Relaxed structures from a DFT study of Ti substituting for Cu at the coincidence interface of Al-terminated θ-CuAl2(001) with two sheets of graphene

They can include metastable forms and reference structures, such as a clean host or a free molecule. Learned potentials proposed many of the starting structures, and made any amorphous part.

A slab (Al60C80Cu30), relaxed in r2SCAN+rVV10 with the first 58 atoms held:
170
Lattice="5.9905 5.9905 0 -11.981 5.9905 0 0 0 29.23" pbc="T T F"
C -1.664 1.918 9.841
C -3.055 2.309 9.832
C 0.729 2.502 9.838
C -0.66 2.914 9.816
C -5.859 3.106 9.823
C -1.061 4.307 9.814
C -2.451 4.716 9.832
C -7.655 4.902 9.823
C 1.332 4.911 9.85
C -9.041 5.315 9.835
C -0.06 5.302 9.836
C -5.254 5.507 9.826
C 3.722 5.499 9.838
C 2.335 5.91 9.822
C -11.84 6.102 9.85
C -2.864 6.102 9.829
C -4.254 6.506 9.815
C -9.45 6.704 9.817
C -10.842 7.105 9.822
C 1.934 7.302 9.817
C -8.452 7.706 9.832
C 0.545 7.71 9.835
C -4.659 7.897 9.829
C -6.044 8.309 9.832
C -2.257 8.504 9.838
C -8.843 9.097 9.841
C -1.26 9.5 9.814
C -6.454 9.7 9.814
C -7.846 10.1 9.816
C -5.459 10.701 9.836
C 1.737 3.51 9.893
C -3.456 3.708 9.882
C -4.858 4.113 9.86
C -6.648 5.902 9.86
C 4.729 6.506 9.893
C -0.46 6.701 9.895
C -1.862 7.109 9.878
C -7.053 7.305 9.882
C -3.652 8.898 9.878
C -4.059 10.301 9.895
Cu -1.098 0.675 12.141
Cu 1.895 3.673 12.141
Cu -3.961 3.789 12.129
Cu -6.971 6.799 12.129
Cu -0.973 6.787 12.128
Cu -3.974 9.788 12.128
Al -3.086 1.701 13.387
Al -0.11 2.755 13.391
Al -7.935 4.728 13.38
Al -1.942 4.727 13.384
Al 3.975 4.66 13.391
Al -10.982 5.792 13.383
Al -4.933 5.828 13.38
Al 1.022 5.769 13.383
Al -9.06 7.675 13.387
Al -3.03 7.73 13.375
Al -6.034 8.819 13.384
Al -0.043 8.815 13.38
C -0.281 1.457 6.485
C -1.674 1.86 6.485
C 0.722 2.459 6.485
C -4.474 2.655 6.485
C -5.868 3.058 6.485
C -2.078 3.254 6.485
C -3.471 3.657 6.486
C 0.318 3.853 6.485
C -1.075 4.256 6.484
C -6.272 4.452 6.484
C 2.714 4.452 6.485
C -7.665 4.855 6.485
C 1.321 4.855 6.486
C -3.875 5.051 6.485
C -5.269 5.454 6.485
C 3.717 5.454 6.485
C -1.479 5.65 6.486
C -10.465 5.65 6.486
C -11.858 6.053 6.486
C -2.872 6.053 6.485
C -8.069 6.249 6.485
C 0.917 6.249 6.486
C -9.462 6.652 6.485
C -0.476 6.652 6.487
C -5.672 6.848 6.485
C 3.313 6.848 6.485
C -7.066 7.252 6.486
C 1.92 7.251 6.485
C -3.276 7.447 6.485
C -4.67 7.851 6.485
C -9.866 8.046 6.484
C -0.88 8.046 6.486
C -2.274 8.45 6.486
C -7.47 8.645 6.485
C -8.863 9.049 6.485
C -5.073 9.244 6.486
C -6.467 9.648 6.485
C -2.677 9.843 6.486
C -4.071 10.247 6.487
C -6.871 11.041 6.485
Cu -1.041 0.731 14.517
Cu 1.951 3.73 14.519
Cu -3.998 3.766 14.506
Cu -6.995 6.763 14.504
Cu -1.005 6.763 14.51
Cu -3.997 9.755 14.511
Al 1.016 1.69 15.718
Al -1.968 2.795 15.708
Al -6.048 4.715 15.697
Al -0.078 4.703 15.717
Al -9.046 5.807 15.71
Al -3.054 5.809 15.711
Al 2.91 5.786 15.718
Al -4.951 7.705 15.71
Al 1.036 7.705 15.711
Al -7.963 8.791 15.706
Al -1.953 8.804 15.715
Al -6.062 10.686 15.715
Cu -1.028 0.75 16.915
Cu 1.969 3.743 16.916
Cu -4.008 3.759 16.908
Cu -7.002 6.753 16.906
Cu -1.011 6.753 16.911
Cu -4.007 9.749 16.911
Al -3.048 1.724 18.093
Al -0.058 2.782 18.102
Al -7.97 4.723 18.095
Al -1.979 4.723 18.096
Al 4.002 4.714 18.101
Al -10.972 5.782 18.094
Al -4.976 5.785 18.088
Al 1.012 5.781 18.095
Al -9.035 7.713 18.092
Al -3.042 7.718 18.091
Al -6.037 8.78 18.094
Al -0.048 8.782 18.096
Cu -1.018 0.754 19.311
Cu -4.01 3.755 19.304
Cu 1.975 3.752 19.312
Cu -7.005 6.751 19.303
Cu -1.016 6.751 19.309
Cu -4.009 9.745 19.308
Al 1.031 1.705 20.479
Al -1.96 2.805 20.472
Al -6.062 4.702 20.467
Al -0.074 4.703 20.477
Al -9.054 5.803 20.473
Al -3.064 5.802 20.474
Al 2.925 5.801 20.479
Al -4.958 7.695 20.472
Al 1.032 7.697 20.474
Al -7.952 8.797 20.471
Al -1.961 8.797 20.476
Al -6.061 10.69 20.476
Cu -4.012 3.753 21.749
Cu -7.007 6.749 21.75
Cu -1.014 0.757 21.76
Cu 1.978 3.756 21.758
Cu -1.018 6.75 21.758
Cu -4.011 9.743 21.754
Al -3.088 1.687 22.721
Al -0.099 2.834 22.721
Al -7.928 4.679 22.72
Al -1.94 4.676 22.72
Al 4.057 4.671 22.721
Al -10.912 5.829 22.716
Al -4.938 5.818 22.719
Al 1.064 5.834 22.717
Al -9.078 7.677 22.72
Al -3.102 7.664 22.714
Al -6.083 8.817 22.721
Al -0.097 8.826 22.718

A slab (Al60C80Cu29Ti), relaxed in r2SCAN+rVV10 with the first 58 atoms held:
170
Lattice="5.9905 5.9905 0 -11.981 5.9905 0 0 0 29.23" pbc="T T F"
C -1.664 1.918 9.841
C -3.055 2.309 9.832
C 0.729 2.502 9.838
C -0.66 2.914 9.816
C -5.859 3.106 9.823
C -1.061 4.307 9.814
C -2.451 4.716 9.832
C -7.655 4.902 9.823
C 1.332 4.911 9.85
C -9.041 5.315 9.835
C -0.06 5.302 9.836
C -5.254 5.507 9.826
C 3.722 5.499 9.838
C 2.335 5.91 9.822
C -11.84 6.102 9.85
C -2.864 6.102 9.829
C -4.254 6.506 9.815
C -9.45 6.704 9.817
C -10.842 7.105 9.822
C 1.934 7.302 9.817
C -8.452 7.706 9.832
C 0.545 7.71 9.835
C -4.659 7.897 9.829
C -6.044 8.309 9.832
C -2.257 8.504 9.838
C -8.843 9.097 9.841
C -1.26 9.5 9.814
C -6.454 9.7 9.814
C -7.846 10.1 9.816
C -5.459 10.701 9.836
C 1.737 3.51 9.893
C -3.456 3.708 9.882
C -4.858 4.113 9.86
C -6.648 5.902 9.86
C 4.729 6.506 9.893
C -0.46 6.701 9.895
C -1.862 7.109 9.878
C -7.053 7.305 9.882
C -3.652 8.898 9.878
C -4.059 10.301 9.895
Cu -1.098 0.675 12.141
Cu 1.895 3.673 12.141
Cu -3.961 3.789 12.129
Cu -6.971 6.799 12.129
Cu -0.973 6.787 12.128
Cu -3.974 9.788 12.128
Al -3.086 1.701 13.387
Al -0.11 2.755 13.391
Al -7.935 4.728 13.38
Al -1.942 4.727 13.384
Al 3.975 4.66 13.391
Al -10.982 5.792 13.383
Al -4.933 5.828 13.38
Al 1.022 5.769 13.383
Al -9.06 7.675 13.387
Al -3.03 7.73 13.375
Al -6.034 8.819 13.384
Al -0.043 8.815 13.38
C -0.222 1.553 6.486
C -3.022 2.348 6.486
C -4.415 2.751 6.486
C -0.626 2.947 6.485
C -2.019 3.35 6.485
C 1.77 3.546 6.487
C 0.377 3.949 6.486
C -4.819 4.145 6.486
C -6.213 4.548 6.486
C 2.773 4.548 6.486
C -2.423 4.744 6.486
C -3.816 5.147 6.486
C -9.012 5.343 6.486
C -0.027 5.343 6.486
C -10.406 5.746 6.485
C -1.42 5.746 6.487
C -6.616 5.942 6.486
C 2.37 5.942 6.485
C -8.009 6.345 6.486
C 0.976 6.345 6.485
C -4.22 6.541 6.486
C 4.766 6.541 6.487
C -5.613 6.944 6.486
C 3.372 6.944 6.486
C -10.809 7.14 6.485
C -1.824 7.14 6.488
C -3.217 7.543 6.488
C -8.413 7.739 6.486
C 0.572 7.739 6.486
C -9.807 8.142 6.486
C -0.821 8.143 6.486
C -6.017 8.338 6.486
C -7.41 8.742 6.485
C -3.621 8.937 6.488
C -5.014 9.341 6.487
C -1.225 9.536 6.485
C -2.618 9.94 6.486
C -7.814 10.135 6.485
C -5.418 10.734 6.487
C -6.811 11.138 6.486
Cu -1.042 0.723 14.519
Cu 1.952 3.727 14.523
Cu -3.996 3.766 14.495
Cu -6.987 6.768 14.513
Cu -1.014 6.761 14.513
Cu -3.987 9.766 14.499
Al 1.013 1.687 15.72
Al -1.968 2.783 15.709
Al -6.042 4.729 15.693
Al -0.074 4.7 15.721
Al -9.014 5.822 15.712
Al -3.068 5.812 15.712
Al 2.898 5.783 15.716
Al -4.936 7.724 15.701
Al 1.024 7.698 15.705
Al -7.964 8.795 15.709
Al -1.928 8.823 15.704
Al -6.049 10.682 15.719
Cu -1.038 0.729 16.92
Cu -4.012 3.743 16.883
Cu 1.966 3.739 16.926
Cu -1.014 6.739 16.924
Cu -6.972 6.773 16.943
Cu -3.957 9.782 16.906
Al -6.028 8.862 18.017
Al -3.071 1.681 18.073
Al -0.063 2.746 18.111
Al -1.964 4.675 18.069
Al 3.977 4.694 18.114
Al -7.914 4.777 18.127
Al -10.921 5.839 18.056
Al -4.94 5.779 18.059
Al 0.998 5.755 18.121
Al -8.989 7.734 18.107
Al -2.999 7.756 18.064
Al -0.082 8.778 18.096
Cu -1.026 0.717 19.321
Cu -4.05 3.702 19.262
Cu 1.943 3.726 19.331
Cu -1.041 6.731 19.336
Cu -3.911 9.867 19.334
Cu -6.903 6.836 19.375
Al -4.726 7.73 20.143
Al -6.01 10.658 20.343
Al -1.992 2.719 20.423
Al -3.065 5.62 20.418
Al 1.02 7.613 20.402
Al 1.013 1.657 20.485
Al -0.164 4.641 20.473
Al -6.031 4.74 20.539
Al 2.933 5.7 20.532
Al -8.884 5.915 20.538
Al -8.03 8.825 20.513
Al -1.987 8.798 20.604
Cu -4.033 3.55 21.691
Cu -1.009 0.507 21.822
Cu 1.826 3.733 21.783
Cu -1.239 6.672 21.819
Cu -4.107 9.637 21.868
Ti -6.444 7.128 22.017
Al -3.591 7.279 22.558
Al -3.016 1.646 22.719
Al -0.179 2.681 22.727
Al -10.716 5.922 22.673
Al 0.875 5.879 22.675
Al -0.165 8.665 22.714
Al -2.063 4.537 22.776
Al -7.852 4.847 22.758
Al -6.499 9.708 22.829
Al -8.91 7.809 22.86
Al -5.131 5.122 23.147
Al 3.326 5.066 23.229

A slab (Al60C80Cu29Ti), relaxed in r2SCAN+rVV10 with the first 58 atoms held:
170
Lattice="5.9905 5.9905 0 -11.981 5.9905 0 0 0 29.23" pbc="T T F"
C -1.664 1.918 9.841
C -3.055 2.309 9.832
C 0.729 2.502 9.838
C -0.66 2.914 9.816
C -5.859 3.106 9.823
C -1.061 4.307 9.814
C -2.451 4.716 9.832
C -7.655 4.902 9.823
C 1.332 4.911 9.85
C -9.041 5.315 9.835
C -0.06 5.302 9.836
C -5.254 5.507 9.826
C 3.722 5.499 9.838
C 2.335 5.91 9.822
C -11.84 6.102 9.85
C -2.864 6.102 9.829
C -4.254 6.506 9.815
C -9.45 6.704 9.817
C -10.842 7.105 9.822
C 1.934 7.302 9.817
C -8.452 7.706 9.832
C 0.545 7.71 9.835
C -4.659 7.897 9.829
C -6.044 8.309 9.832
C -2.257 8.504 9.838
C -8.843 9.097 9.841
C -1.26 9.5 9.814
C -6.454 9.7 9.814
C -7.846 10.1 9.816
C -5.459 10.701 9.836
C 1.737 3.51 9.893
C -3.456 3.708 9.882
C -4.858 4.113 9.86
C -6.648 5.902 9.86
C 4.729 6.506 9.893
C -0.46 6.701 9.895
C -1.862 7.109 9.878
C -7.053 7.305 9.882
C -3.652 8.898 9.878
C -4.059 10.301 9.895
Cu -1.098 0.675 12.141
Cu 1.895 3.673 12.141
Cu -3.961 3.789 12.129
Cu -6.971 6.799 12.129
Cu -0.973 6.787 12.128
Cu -3.974 9.788 12.128
Al -3.086 1.701 13.387
Al -0.11 2.755 13.391
Al -7.935 4.728 13.38
Al -1.942 4.727 13.384
Al 3.975 4.66 13.391
Al -10.982 5.792 13.383
Al -4.933 5.828 13.38
Al 1.022 5.769 13.383
Al -9.06 7.675 13.387
Al -3.03 7.73 13.375
Al -6.034 8.819 13.384
Al -0.043 8.815 13.38
C 1.166 1.212 6.485
C -0.228 1.616 6.485
C 2.168 2.215 6.486
C -3.028 2.41 6.485
C -4.421 2.814 6.485
C -0.631 3.009 6.485
C -2.025 3.413 6.484
C 1.765 3.608 6.487
C 0.371 4.012 6.486
C -4.825 4.207 6.486
C 4.161 4.207 6.485
C -6.218 4.611 6.485
C 2.768 4.611 6.485
C -2.429 4.806 6.485
C -3.822 5.21 6.485
C 5.164 5.21 6.486
C -9.018 5.405 6.485
C -0.032 5.405 6.486
C -10.412 5.809 6.484
C -1.426 5.809 6.486
C -6.622 6.004 6.486
C 2.364 6.004 6.485
C -8.015 6.408 6.485
C 0.97 6.408 6.485
C -4.226 6.604 6.485
C 4.76 6.603 6.487
C -5.619 7.007 6.485
C 3.366 7.007 6.486
C -1.83 7.202 6.487
C -3.223 7.606 6.487
C -8.419 7.802 6.485
C 0.567 7.802 6.485
C -0.827 8.205 6.486
C -6.023 8.401 6.485
C -7.416 8.804 6.484
C -3.627 9 6.487
C -5.02 9.403 6.486
C -1.231 9.599 6.485
C -2.624 10.002 6.486
C -5.424 10.797 6.486
Cu -1.048 0.737 14.49
Cu 1.955 3.727 14.532
Cu -4.001 3.766 14.503
Cu -6.997 6.763 14.506
Cu -1.008 6.764 14.515
Cu -3.998 9.753 14.512
Al 1.016 1.694 15.716
Al -1.966 2.812 15.697
Al -6.053 4.713 15.704
Al -0.07 4.714 15.736
Al -9.051 5.805 15.703
Al -3.054 5.811 15.717
Al 2.898 5.793 15.701
Al -4.955 7.7 15.705
Al 1.02 7.708 15.717
Al -7.951 8.793 15.71
Al -1.969 8.8 15.728
Al -6.064 10.692 15.697
Cu -1.043 0.769 16.874
Cu 1.982 3.736 16.945
Cu -4.008 3.756 16.9
Cu -7.011 6.741 16.913
Cu -1.023 6.759 16.933
Cu -4.026 9.748 16.925
Al -10.953 5.828 18.016
Al -3.063 1.708 18.077
Al -0.084 2.824 18.074
Al -7.986 4.705 18.083
Al -1.992 4.748 18.111
Al 3.986 4.727 18.051
Al -4.973 5.787 18.107
Al 0.999 5.773 18.13
Al -9.034 7.692 18.118
Al -3.062 7.737 18.119
Al -6.065 8.751 18.061
Al -0.062 8.779 18.105
Cu -1.034 0.8 19.274
Cu -4.012 3.745 19.277
Cu -6.991 6.713 19.321
Cu -1.039 6.776 19.349
Cu 1.987 3.762 19.359
Cu -4.071 9.757 19.356
Al -6.272 10.617 20.11
Al 1.048 1.703 20.351
Al -1.932 2.803 20.437
Al -6.065 4.641 20.451
Al -0.043 4.719 20.515
Al -9.009 5.758 20.454
Al -3.101 5.807 20.488
Al 1.073 7.646 20.463
Al -2.081 8.816 20.541
Al 3.021 5.747 20.565
Al -5.022 7.729 20.557
Al -8.056 8.577 20.574
Cu -3.958 3.667 21.702
Cu -0.779 0.638 21.79
Cu -7.009 6.617 21.782
Cu -1.05 6.756 21.803
Cu 2.111 3.709 21.89
Ti -4.509 10.065 22.002
Al -7.335 10.382 22.59
Al -2.957 1.605 22.702
Al -0.15 2.914 22.684
Al 1.076 5.849 22.746
Al -0.018 8.788 22.724
Al -7.982 4.533 22.775
Al -2.012 4.721 22.771
Al -4.98 5.56 22.803
Al -10.393 6.611 22.817
Al -3.194 7.736 22.753
Al -5.811 8.149 23.265
Al -8.445 8.137 23.355
